{"formula": "PtCuS₂", "sg": "Pmmm, orthorhombic", "xc": "r2SCAN+rVV10", "theoretical band gap [eV]": 0.0}
{"formula": "ZnAg₂GeTe₄", "sg": "I-42m, tetragonal", "xc": "r2SCAN+rVV10", "theoretical band gap [eV]": 0.0}
{"formula": "wulfenite (lead(II) molybdate)", "xc": "DFT-HSE06", "theoretical band gap [eV]": 3.7}
{"formula": "Ti₂ZnGeS₆", "sg": "P-1, triclinic", "xc": "r2SCAN+rVV10", "theoretical band gap [eV]": 0.0}
{"formula": "alpha-PbO2-type zinc difluoride", "xc": "DFT-HSE06", "theoretical band gap [eV]": 6.3, "expt.": "ZnF2 (P42/mnm): band gap 7.0 eV"}
{"formula": "CN₂S₂Cl₂", "sg": "P2₁/m, monoclinic", "xc": "DFT-HSE06", "theoretical band gap [eV]": 1.8}
{"formula": "beryllium phosphide (Be₃P₂)", "sg": "P4₂/nmc, tetragonal", "xc": "DFT-HSE06", "theoretical band gap [eV]": 1.4}
{"formula": "PbTiO2", "sg": "I-4m2", "xc": "r2SCAN+U+rVV10", "theoretical band gap [eV]": 0.0}
{"formula": "Ta2Mn3Si", "sg": "P63/mmc", "xc": "DFT-r2SCAN", "theoretical band gap [eV]": 0.0}
{"formula": "Al₄Y₂Ba₆O₁₅", "sg": "C2, monoclinic", "xc": "DFT-HSE06", "theoretical band gap [eV]": 5.5}
{"formula": "CaCSbF", "sg": "P2₁/c, monoclinic", "xc": "DFT-r2SCAN", "theoretical band gap [eV]": 0.0}
{"formula": "ScSe2", "sg": "C2/m", "xc": "DFT-HSE06", "theoretical band gap [eV]": 0.9}
{"formula": "Ni₂MoSi₂", "sg": "C2/c, monoclinic", "xc": "DFT-r2SCAN", "theoretical band gap [eV]": 0.0}
{"formula": "NaCoH4", "sg": "P4/mmm", "xc": "DFT-HSE06", "theoretical band gap [eV]": 0.5}
{"formula": "IrAlO₃", "sg": "P2₁/c, monoclinic", "xc": "DFT-r2SCAN", "theoretical band gap [eV]": 0.0}
{"formula": "HgGeSb₂", "sg": "I-42d, tetragonal", "xc": "DFT-r2SCAN", "theoretical band gap [eV]": 0.0}
{"formula": "RuCu₂O₄", "sg": "Imma, orthorhombic", "xc": "DFT-r2SCAN", "theoretical band gap [eV]": 0.0}
{"formula": "ZnHg₂S₃", "sg": "Cc, monoclinic", "xc": "r2SCAN+rVV10", "theoretical band gap [eV]": 0.5}
{"formula": "TaFePt2", "sg": "I4/mmm", "xc": "DFT-r2SCAN", "theoretical band gap [eV]": 0.0}
{"formula": "GaZn₂Mn₃", "sg": "P-3m1, trigonal", "xc": "DFT-r2SCAN", "theoretical band gap [eV]": 0.0}
{"formula": "CuZn2FeO4", "sg": "P-3m1", "xc": "DFT-r2SCAN", "theoretical band gap [eV]": 0.3}
{"formula": "digold trioxide (Au₂O₃)", "sg": "P-1, triclinic", "case": "spin-unpolarized", "xc": "DFT-r2SCAN", "theoretical band gap [eV]": 0.0}
{"formula": "FeMn₂Nb₃Si₃", "sg": "Amm2, orthorhombic", "xc": "r2SCAN+rVV10", "theoretical band gap [eV]": 0.0}
{"formula": "NbRhBa₂O₆", "sg": "Fm-3m, cubic", "xc": "DD-r2SCANH with spin-orbit coupling", "theoretical band gap [eV]": 2.9}